| Formula | Symmetry | Case | Functional | Remark | Result | expt. |
|---|---|---|---|---|---|---|
| ordered GaTe0.5S0.5 | Cm | substitutional Si impurity at the Ga site (site 1 of 6), substituted fraction x = 1/18 | PET-OMat-S+D3(BJ) (machine-learned potential) | - | substitutional energy 0.66 eV | - |
| Y4SiSeS2 | P2/m | substitutional N impurity at the S site (site 1 of 2), 25% N doping | DFT (r2SCAN) | - | unit-cell edge length a 6.824 Å; b 3.952 Å; lattice parameter c 6.935 Å; mean dopant-site bond length (CN = 6) 2.586 Å; ΔV/V (per-atom volumes) -3.882 % | - |
| CoAl | P213 | - | DFT (r2SCAN) | doubtful: the gap is so narrow that the bands may be crossed or inverted | calculated electronic band gap 0.06 eV | CoAl (Pm-3m): band gap = 0 eV (metallic, no gap) |
| Ti5NbCN5 | P3m1 | neutral C-on-N antisite (site 5 of 5), 48-atom cell, chemical potentials of the pure elements | r²SCAN+D3(BJ) | doubtful: the cells may differ in a second way, such as a distortion that only some of them made, so their differences needn't come from the stated change | formation energy 1.57 eV | - |
| Mg3La4Ge | P4/mmm | substitutional Cd impurity at the Mg site (14-fold site), substituted fraction x = 1/12 | r²SCAN+SOC | - | electronic density of states near the Fermi level (within about 0.4 eV) 0.904 states/eV per atom | - |
| ZnAl | P4/mmm | (110) surface, t_film = 9.9 Å | DFT (r2SCAN) | - | mean nearest-neighbor separation 2.777 Å; geometric slab thickness excluding atomic radii 8.038 Å; shortest interatomic contact 2.771 Å | - |
| Pb2SnSeTe2 | P1 | neutral Te vacancy (site 2 of 4), 24-atom cell, chemical potentials of the pure elements | DFT (PBEsol) | doubtful | formation energy 1.90 eV | - |
| HfTiPdCu | P4mm | (110) surface, t_film = 4.5 Å | DFT (r2SCAN) | - | workfunction 4.07 eV | - |
| SrPtO3 | Cmcm | - | DFT (PBEsol) | - | conduction-band effective mass 1.24 mₑ | - |
| Pt2Te | P63/mmc | (10-11) surface, t_film = 12.6 Å | r²SCAN+SOC | - | workfunction 4.98 eV | - |
| K2MnH6 | Fm-3m | - | LAK | - | maximum local spin moment 3.190 μ_B | - |
| ordered BaZr0.5Ti0.5O3 | Fm-3m | substitutional Ga impurity at the Ti site, substituted fraction x = 1/4 | DFT (r2SCAN) | - | unit-cell edge length a 8.196 Å; mean dopant-site bond length (CN = 6) 2.022 Å; ΔV/V (per-atom volumes) 0.200 % | - |
| CrIr3 | P63/mmc | neutral Ir-on-Cr antisite, calculated in a cell of 24 atoms | PBEsol+DMFT | - | largest long-lived d-shell local moment in the paramagnetic state 0.593 μ_B; largest instantaneous d-electron local moment 2.133 μ_B | - |
| Mg6PtGa2 | P31m | substitutional Pb impurity at the Mg site (13-fold site), substituted fraction x = 1/36 | BLYP | doubtful: it includes the strain energy of another functional's geometry | substitutional energy 0.49 eV | - |
| Ag2MnAlS4 | I-4 | neutral Ag vacancy (site 1 of 2), 32-atom cell, chemical potentials of the pure elements | DFT-LDA | doubtful: it includes the strain energy of another functional's geometry | formation energy 1.23 eV | - |
| TiMo6 | Fmmm | - | EAM (force field) | without LO-TO splitting | highest Γ-point phonon frequency 287 cm^-1 | - |